Simulation summary

According to r2SCAN+rVV10, the band of the O-H stretch of OH bonded to Si (one mode per cell) at the reacting site before the step O-SiH2I* + H2O → O-SiH2(OH)* + HI (earlier: SiH2I2 binds at O-H and loses I as HI) on alpha-cristobalite SiO2 (101) surface carrying 4.9 × 10¹⁴ single silanols/cm² (1.6 nm² surface cell) has an average bond length for the stretching mode of 0.960 angstrom and a bond-parallel Cartesian force constant k∥ between the two bonded atoms of 50.4 eV/Å².